DFT results

r²SCAN gives PdTl2 (I4/mcm) a magnetic moment of 0.00 μB per atom. GGA-PBE gives ReK₂F₆ (P3̄m1) a magnetic moment of 0.00 μB per atom. r²SCANh predicts that AlCaSiH (P3m1) has a theoretical least direct gap of 1.85 eV, a density of 2.29 g/cm³ and an energy above competing phases of 5 meV/atom. r²SCAN predicts that NiYbSb (F4̄3m) has a formation energy of -0.76 eV per atom. r²SCAN predicts that Ba2Sr2Fe3O8 (I4/mmm) has a formation energy of -2.42 eV per atom. In the lab, Mn2CuO4 (Fd-3m) shows a density of 5.01 g/cm³. r²SCAN+U predicts that Mn₂CuO₄ (I4₁/a) has a density of 5.35 g/cm³ and a states at Fermi level of 0.46 per eV per atom. r²SCAN+rVV10 predicts that PuOF2 (Cmc21) has a magnetic moment of 0.00 μB per atom. GGA-PBE predicts that TaReSb (F-43m) has a volume of 20.7 Å³ per atom. r²SCAN predicts that BiPtSb (P2₁3) has a density of 11.94 g/cm³, an energy above competing phases of 12 meV/atom, a cohesive energy of 3.89 eV/atom and a states at Fermi level of 0.183 per eV per atom. vdW-DF3-opt2 predicts that SnAg₂Br₆ (R3̄) has a formation energy of -0.50 eV per atom. GGA-PBE gives Li2CoCl4 (Cmmm) a formation energy of -1.32 eV per atom. r²SCAN gives Ca₃BaSe₄ (Pm3̄m) a formation energy of -2.24 eV per atom.